Crystal & Symmetry & Case & Theory & Remark & Result \\
\hline
GeAl2HfO6 & P4/mmm & - & GGA-PBE & - & θ$_{D}$^el 644.5 K \\
Co$_{3}$InAlO$_{6}$ & No. 8 & - & PBE+U & - & mean atomic volume 11.8 Å^3/atom \\
Ga2NP & P3m1 & +1.2% uniaxial strain along [0001] & PET-MAD-S 1.6 (machine-learned potential) & without LO-TO splitting & highest Γ-point phonon frequency 564 cm^-1 \\
Ba$_{2}$HfZrO$_{6}$ & No. 225 & pressurized to 6 GPa & rev-vdW-DF2 & - & conduction-band effective mass 0.46 m_e \\
Pb$_{2}$Hg$_{3}$S$_{5}$ & No. 119 & - & DFT-LDA & - & formation enthalpy -0.27 eV atom⁻¹ \\
ZrPt$_{3}$Si$_{4}$ & No. 6 & under biaxial strain of -3% in the (001) plane & WC & - & near-Fermi-level density of states (DOS, window half-width ≈ 0.2 eV) 0.516 states/eV per atom \\
ZrAgZnC$_{2}$ & No. 119 & under biaxial strain of -2.4% in the (001) plane & GGA-PBEsol & - & mean atomic volume 18.0 Å^3/atom \\
MgCd$_{2}$Zn$_{2}$Te$_{5}$ & No. 44 & under biaxial strain of -2% in the (001) plane & GGA-PBEsol & - & conduction-band effective mass 0.09 m_e \\
Cr$_{3}$Nb$_{2}$WN$_{6}$ & No. 65 & - & GGA-PBEsol & - & density 8.828 g/cm³; nearest-neighbor distance averaged over all atoms 2.103 angstrom; a 4.264 angstrom; lattice constant b 12.79 angstrom; cell length c 4.205 angstrom; mean Cr-site bond distance (CN = 6) 2.122 angstrom \\
Fe$_{4}$Ni & No. 139 & - & PET-OMat-S (machine-learned potential) & - & formation enthalpy 0.04 eV atom⁻¹ \\
Co$_{4}$Pt$_{3}$Pd & No. 47 & pressurized to 4 GPa & GGA-PBEsol & - & near-Fermi-level density of states (DOS, window half-width ≈ 0.2 eV) 1.106 states/eV per atom; degree of spin polarisation around E$_{F}$ -62.89 %; maximum site-projected spin moment 1.806 Bohr magnetons \\
laffittite (AgHgAsS$_{3}$) & - & - & PBE+D3(BJ) & doubtful & directionally averaged hole effective mass (harmonic mean) 1.138 m_e \\
LaLuAl$_{2}$O$_{6}$ & No. 51 & under biaxial strain of -1.2% in the (010) plane & GGA-PBE & - & directionally averaged hole effective mass (harmonic mean) 1.450 m_e; total energy per atom referenced to zero strain 4.369 meV per atom; avg. in-plane stress (+ = tension) -5.273 GPa \\
InAl2As3 & P3m1 & - & GGA-PBEsol & - & VRH shear modulus G 34.45 GPa; polycrystalline Young's modulus (Hill) 88.04 GPa; C$_{11}$ 118.5 GPa; C$_{12}$ 43.05 GPa; C$_{13}$ 35.84 GPa \\
Sr2RuTiO6 & P4/mmm & +0.8% biaxial strain in the (001) plane & GGA-PBE & doubtful & magnetization M 0.07 μB/atom \\
TaW$_{3}$Si$_{8}$ & No. 71 & - & BLYP & doubtful: the average over energy may be far from the value at the Fermi level itself, and can even change the other way & near-Fermi-level density of states (DOS, window half-width ≈ 0.4 eV) 0.235 states/eV per atom \\